Computed values

Within r2SCAN+U, MnCr₂SnO₆ (#146) is found to have an average on-site force constant of Mn of 145 N/m, an average on-site force constant of Cr of 340 N/m, an average on-site force constant of Sn of 416 N/m and an average on-site force constant of O of 220 N/m.

TiSe3 (P21/m) was studied in r2SCAN with spin–orbit coupling (remark: The undoped crystal's own electrons and holes change the coefficient by 10 μV/K or more up to 10¹⁹ per cm³ at 300 K, up to 10²⁰ at 600 K and up to 10²⁰ at 900 K, and the second set's often at heavier doping and lower temperature too. Those values, of which some even have their sign reversed, hang on the gap, and on giving electrons and holes the same relaxation time. r2SCAN usually makes a gap too narrow. HSE06 gives these bands a gap of 0.46 eV), where its undoped thermopower at 300 K with ∇T along the direction of best electrical conduction equals -248 μV/K, its undoped thermopower at 600 K with ∇T along the direction of best electrical conduction equals -228 μV/K, its undoped thermopower at 900 K with ∇T along the direction of best electrical conduction equals -223 μV/K, its Seebeck coeff. (intrinsic, 2nd most conductive direction, 300 K) equals 247 μV/K, its Seebeck coeff. (intrinsic, 2nd most conductive direction, 600 K) equals 145 μV/K and its Seebeck coeff. (intrinsic, 2nd most conductive direction, 900 K) equals 131 μV/K.

Ba₂Mn₂As₂O (#12) (calculated at 300 K) was studied in r2SCAN, where its ω at 50% κph accumulation (100 nm grains) equals 58 cm^-1 and its ω at 90% κph accumulation (100 nm grains) equals 119 cm^-1.

Within r2SCAN, ordered Ga₀.₂₅Al₀.₇₅N (#8) (remark: signs depend on the cell's orientation) is found to have an electrooptic constant r51 of 0.99 pm/V, an electrooptic constant r11 of 0.94 pm/V, an electrooptic constant r13 of 0.87 pm/V, an electrooptic constant r21 of -0.65 pm/V, an electrooptic constant r33 of -0.45 pm/V and an electrooptic constant r62 of -0.43 pm/V.